Calculated properties

| Compound | System | Functional | Remark | Forward-switching intrinsic Ec, from the steepest gradient of the energy–polarization path [MV/cm] | Intrinsic coercive field from the maximum slope of the switching path, backward [MV/cm] |
|---|---|---|---|---|---|
| Pca21 Sr:HfO2 (6.25% Sr on the cation sublattice, 3.12% compensating V_O on the O sublattice, dopants filling adjacent (001) cation planes in sequence) | stress-free, Hf30Sr2O62 cell, uniform polarization reversal with the polar and spacer layers swapping roles | DFT-LDA | the same calculation in r2SCAN+rVV10 missed its lab check; real films switch at far lower fields | 10.4 | 10.6 |
| Pca2₁ ZrO2 with an uncompensated oxygen-vacancy concentration of 1.56% of the O sublattice | (111) film at -2% biaxial strain, Zr32O63 cell, uniform polarization reversal with the polar and spacer layers swapping roles | r2SCAN+rVV10 | this method missed its lab check; real films switch at far lower fields | 8.4 | 7.2 |
| In-doped wurtzite Zn0.67Mg0.33O with In on 12.5% of cation sites and charge-compensating vacancies on 6.25% of cation sites | stress-free, one quasi-random Zn23Mg16In6O48 cell, uniform polarization reversal through the layered hexagonal structure | r2SCAN+rVV10 | this method missed its lab check; real films switch at far lower fields | 2.1 | 2.5 |
| wurtzite Al0.75Sc0.25N with Mg on 4.17% of the cation sites and Hf on 4.17% of the cation sites | stress-free, one quasi-random Al32Sc12Hf2Mg2N48 cell, uniform polarization reversal through the layered hexagonal structure | r2SCAN+rVV10 | this method missed its lab check; real films switch at far lower fields | 13.2 | 11.9 |